DFT results

crystal; case; functional; remark; result
clean hexagonal 4H-SiC(112̄0); "C atom (in CH3; bonded to 3 H, and to Si of the surface) of reacted SiMe3Cl (split into C2H6ClSi (on C and Si) and CH3 (on Si)), θ = 0.93 nm⁻²"; r²SCAN ΔSCF on r²SCAN+rVV10 geometries; "its lab check passed, but had no case like this; other products may be lower"; "C 1s binding energy (referenced to the vacuum level of the adsorbate-free surface, calibrated to one measured line) 288.79 eV; XPS chemical shift of C 1s from the substrate component 0.99 eV; C 1s CLS in the initial-state approximation, relative to the substrate peak -0.22 eV; C 1s XPS shift due to final-state effects, measured from the substrate's own peak 1.21 eV"
β-Si₃N₄(0001) with surface densities of 6.0 nm⁻² for NH₂ and 6.0 nm⁻² for NH; "band of the bend of CH bonded to two C (mixed with the skeletal bend at C bonded to two C and Si; the 8th highest in wavenumber of 9 such; one mode per cell) at the reacting site after the step N-H* + SiPh(OMe)3 → N-SiPh(OMe)2* + MeOH, slab model with a cell area of 1.5 nm²"; r²SCAN+rVV10; the product may have lower forms; contribution of the assigned motion to the band 40 %
HfS2 (P-3m1) with P on 2.08% of the S sites (6.2×10²⁰ cm⁻³); bulk layered crystal, periodic array of neutral dopants, at the undoped r2SCAN+rVV10 lattice, no spin-orbit coupling; r²SCAN on r²SCAN+rVV10 geometries; "not checked against measurements; one dopant per cell can't show mixed charge states"; number of free carriers per dopant atom in the host bands 0.00
Pd at the Σ9 (111)/(1̄1̄5)[11̄0] ATGB of fcc Cu; solute swapped for a Cu atom 3.4 Å from the plane of the boundary, one per 1.00 nm² of boundary area; DFT (r2SCAN); this method missed its lab check; solute binding energy relative to a substitutional site in bulk Cu, negative if bound -0.10 eV
bare β-Ga2O3(010); "Mo atom (in ClMoO2; bonded to 2 O and Cl, and to 2 O of the surface) of reacted MoO2Cl2 (split into ClMoO2 (on Ga and O) and Cl (on Ga)), coverage 0.73 per nm²"; r²SCAN ΔSCF on r²SCAN+rVV10 geometries; "not checked against measurements; the surface is metastable, as it has a lower form; other products may be lower; less sure, as electrons probably drifted into a level that the hole pulls down; less sure for a transition metal in a compound"; "Mo 3d5/2 core-level shift (CLS) referenced to Mo with 2 O and 2 Cl neighbors in the free MoO₂Cl₂ molecule -1.28 eV; electronic relaxation component of the Mo 3d5/2 core-electron binding energy (CEBE) shift from Mo coordinated by 2 O and 2 Cl in gas-phase MoO₂Cl₂ -1.71 eV"
clean Rh(111); ordered monolayer of the phosphonic acid C8H19O3P (R-PO(OH)2 → RPO3H* + ½ H2, R = octyl), molecules packed at 4.02 per nm², 1 to a cell; rev-vdW-DF2; this kind of calculation missed its lab check; z_max(molecules) − z_max(uncoated surface), excluding H atoms 10.0 Å
amorphous Ga-Zn mixed oxide with a molar Ga-to-Zn ratio of 2:1; "Ga atom (bonded to 4 O; 3.33 Å from the defect) at interstitial H (charge -1; as H on metal; nearest metals Ga at 1.5 Å, Ga at 3.3 Å, Zn at 3.3 Å, Ga at 3.3 Å and Ga at 3.4 Å)"; LAK on r²SCAN geometries; "such values missed their lab check; a learned potential made the glass; usually not the lowest form at this charge; includes a lasting rearrangement of the glass"; ⁷¹Ga quadrupole coupling C_Q (eQV_zz/h) 7.9 MHz
Si(111) surface with all other sites capped by H; "band of the Si-Si stretch of SiH3 bonded to Si (mixed with the Si-Si stretch of SiH2 bonded to two Si; motion of the slab's own bonds; one mode per cell) at the reacting site after the step Si2H6(g) → Si2H5* + H* (at two neighbouring top atoms (bare Si and bare Si)), slab model with a cell area of 1.2 nm²"; DFT (PBEsol); "not checked against measurements; the product may have lower forms; less sure, as it couples to atoms that were held"; surface-normal component of the infrared intensity per cell 0.6 km/mol